Within r2SCAN meta-GGA, a (10-10) slab of hexagonal Ti2Nb7MoTe12S4 (No. 187) is found to have a surface energy of 0.67 J/m². A (001) slab of tetragonal Ba2Zn2Be2Mn2As2Te5 (No. 119) was studied in r2SCAN+rVV10, where its surface energy equals 0.74 J/m². Within r2SCAN+rVV10, a (110) slab of tetragonal In2TeS2 (No. 109) is found to have a surface energy of 0.49 J/m². Within r2SCAN meta-GGA, a (010) slab of wurtzite-derived BeCN2 is found to have a surface energy of 1.37 J/m². Within r2SCAN meta-GGA, a (11-23) slab of rhombohedral B6Se (No. 166) is found to have a surface energy of 1.78 J/m². Within r2SCAN meta-GGA, a (001) slab of tetragonal BaAu2S2 (No. 141) is found to have a surface energy of 0.54 J/m². A (102) slab of orthorhombic MoOs8Ir (No. 38) was studied in r2SCAN meta-GGA, where its surface energy equals 3.61 J/m². A (11-22) slab of trigonal Hf2Nb2Mn6GaAl (No. 156) was studied in r2SCAN meta-GGA, where its surface energy equals 2.18 J/m². Within r2SCAN meta-GGA, a (10-1) slab of monoclinic BePdF6 (No. 14) is found to have a surface energy of 0.31 J/m². The (10-11) surface of Ge4TeSe3 (R3m) was studied in r2SCAN+rVV10 (remark: may be polar), where its surface energy equals 0.35 J/m². Within r2SCAN meta-GGA, a (112) slab of tetragonal Mn4RuIr2Ga (No. 119) is found to have a surface energy of 2.00 J/m². A (013) slab of orthorhombic CuBe4Zn3P5 (No. 44) was studied in r2SCAN meta-GGA, where its surface energy equals 0.63 J/m².